| compound | symmetry | case | theory | remark | result |
|---|---|---|---|---|---|
| α-AlF3(11-20) surface | - | reaction Al* + F* + Sn(acac)2(g) → Al(acac)* + SnF(acac)(g) at a top Al atom (originally bonded to 5 F), 1.39 nm² cell | HSE06-D3(BJ)//r2SCAN+rVV10 | not checked against measurements | reaction energy for uptake of the ligand -1.74 eV |
| hafnon (HfSiO4) | - | (V_{O}–V_{Hf}) defect complex, charge -3, spin 1/2, about Cs symmetry, nucleus: O with 1 Si at 1.63 Å and 2 Hf at 2.12 to 2.29 Å, 3.31 Å from the atom with the most spin, mean of 2 alike | DD-PBE0 on HSE06 geometries | - | ¹⁷O isotropic hyperfine coupling constant -2.83 MHz; ¹⁷O anisotropic hfi parameter (A∥ − a)/2 -1.27 MHz; integrated spin magnetization in the atom's Voronoi volume 0.015 electrons |
| clean (111) surface of copper | - | trichloro(cyclopentadienyl)hafnium adsorbed on a full inhibitor layer of aniline (bound by aniline → C6H6N* + ½ H2; 5.4 per nm²), 1.48 nm² cell | transition-state theory on optB88-vdW//r2SCAN+rVV10 | not checked against measurements; with estimated vibrations | base-10 logarithm of the rate constant for desorption of the intact molecule in s⁻¹ at 150 °C 11.9 |
| hexagonal ZnO (P63mc) with Br substituting for 2.78% of the O atoms (1.2×10²¹ cm⁻³) | - | periodic array of neutral dopants, at the undoped r2SCAN lattice, no spin-orbit coupling | LAK on r2SCAN geometries | not checked against measurements | penetration of the Fermi level into the conduction band of the impurity-free host with as many electrons in a uniform positive background 1.185 eV |
| bixbyite In2O3 | - | point defect Fe_{In}, charge 0, spin 5/2, on the In site with 6 O at a mean 2.19 Å, about C2 symmetry, nucleus: O with 1 Fe at 2.09 Å and 3 In at 2.16 to 2.24 Å, 2.09 Å from the atom with the most spin, mean of 2 alike | r2SCAN on HSE06 geometries | in a test radical the isotropic part was over 25% off the all-electron value | ¹⁷O isotropic hyperfine coupling constant -12.9 MHz; ¹⁷O anisotropic hfi parameter (A∥ − a)/2 -2.92 MHz |
| gaseous Ir(C4H6)⁻ | - | singlet, anion of: (butadiene)iridium | PBE0-D3(BJ)//ωB97X-D3(BJ) | - | ΔE_elec(triplet − singlet) 0.27 eV |
| aqueous-phase attack of the HF2⁻ ion that cleaves the Si–N bond of Si(OH)3-NHSiF3 (a cluster representing silicon nitride) | - | 3 further explicit waters, etchant at 1 mol/L, associative path | ωB97M-V/C-PCM//B3LYP-D4 | this method missed its lab check; the change with temperature is unreliable; a lower path may exist; ωB97M-V's Si-N barriers are far below those from measured etch rates | log10 of the reaction rate per bond in 1/s from the Eyring equation at 80 °C with 1 M etchant 0.0 |
| decomposition of chemisorbed or physisorbed Al(C2H5)2I to surface-bound Al(C2H5)2 and I on Al/Sc-terminated Al3Sc(111) | - | - | RPBE//rev-vdW-DF2 | this method puts whole depositions too far uphill; an adsorbate has partly split | energy change of the surface reaction, each species adsorbed on its own -0.17 eV |
| cubic Sc2O3 | Ia-3 | vacancy of Sc next to interstitial H, charge -2, on the Sc site with 6 O at 2.08 to 2.16 Å | r2SCAN | - | O Bader charge (one atom, 1.5 Å from the defect center) -1.42 e; O Bader charge (one atom, 1.9 Å from the defect center) -1.33 e; O Bader charge (mean of 2 atoms, 2.6 Å from defect centre) -1.32 e; O Bader charge (one atom, 2.7 Å from the defect center) -1.31 e; O Bader charge (one atom, 2.9 Å from the defect center) -1.33 e; Sc Bader charge (one atom, 3.0 Å from the defect center) 2.07 e |
| Mo on Hf's site in a stack of monoclinic HfO2(010) between Mo(110) electrodes with 5.6 more O per nm² | - | 10.5 Å from the electrode's outer plane at interface 2, in the monoclinic HfO2, at a site bonded to 7 O, 9.4×10¹³ per cm² | HSE06 | one site in one model; a hybrid's energy for a metal is a doubtful reference; not checked against measurements | formation energy at the electrode's Fermi level (against bcc Mo and hcp Hf) 5.67 eV |
| m-HfO2(-111)-supported Ta_4 cluster (bare support) | - | lowest form found, unreacted with the surface | r2SCAN+rVV10 | this method missed its lab check; rests on an intact structure that is metastable against reacting with the surface | E_b/n relative to isolated adatoms (positive = attractive) 2.20 eV; ΔE for detaching one adatom to infinite separation on the surface 2.79 eV; dissociation energy into adsorbed 2-atom and 2-atom clusters 3.73 eV |
| amorphous SiO2 surface with an OH density of 4.1 nm⁻² | - | reaction O-[C3H9Si]* + Ru(EtCp)(dmpd) → O-Ru(EtCp)* + [C3H9Si]dmpd (Ru(EtCp)(dmpd) = (2,4-dimethylpentadienyl)(ethylcyclopentadienyl)ruthenium) at a full inhibitor layer of (dimethylamino)trimethylsilane (bound by SiMe3(NMe2) + H* → SiC3H9* + C2H7N; 2.8 per nm²), less one molecule per cell,, 1.45 nm² cell | rev-vdW-DF2//r2SCAN+rVV10 | not checked against measurements; one patch of a glass that a learned potential made; the slab has a lower form | reaction energy before product desorption, relative to the separated reactants 2.09 eV |
| TiAl3 | I4/mmm | Na migration by the vacancy mechanism, on Al's site, paired with a vacancy of Al | optB86b-vdW on r2SCAN geometries | not checked against measurements; an upper bound; activation energies built on it missed their lab check | barrier to migration parallel to the (001) plane 0.95 eV; upper bound on the migration barrier for three-dimensional diffusion 1.41 eV; peak energy of the highest impurity–vacancy exchange step, measured from the most strongly bound impurity–vacancy pair 0.20 eV |
| clean (110) surface of tungsten | - | reaction Hf(NEtMe)4 → C12H31HfN4* + H* (by C-H scission; Hf(NEtMe)4 = tetrakis(ethylmethylamido)hafnium) at a full inhibitor layer of aniline (bound by aniline → C6H6N* + ½ H2; 2.0 per nm²), less one molecule per cell,, 1.48 nm² cell, gas at 10 Pa | transition-state theory on optB88-vdW//r2SCAN+rVV10 | not checked against measurements; an unconfirmed saddle; with estimated vibrations | Arrhenius activation energy E_a with the adsorbed state as initial state, T = 250 °C 0.34 eV; log10 of the forward rate constant from the adsorbed state (s⁻¹) at 250 °C 9.8; common logarithm of the rate coefficient for the reverse process (per second) at 250 °C 4.4; log10 of the reaction probability per surface collision at 250 °C 0.0 |
| gas-phase H2O⁺ formation via e⁻ + InCl3(OH2) → InCl3 + H2O⁺ + 2e⁻ | - | - | PBE0-D3(BJ)//ωB97X-D3(BJ) | not checked against measurements | thermochemical onset at 0 K 13.17 eV |
| one Ru adatom on strained Rh(111) (ε_xx = ε_yy = +3%) | - | - | PBEsol | the same calculation in r2SCAN+rVV10 missed its lab check on metal adatoms; functionals disagree on its spin | energy change on adsorbing an isolated atom on the surface (negative if bound) -5.802 eV |